Simulation summary

DFT (PBE) predicts that the (110) surface plane of TiPtSi [#216] (d<sub>slab</sub> = 8.3 Å) has an electron affinity of 4.1 eV.
RPBE predicts that a (311) film of Rh (about 11 Å thick, with Co for the outermost Rh) has a net moment of 0.5 μB/atom.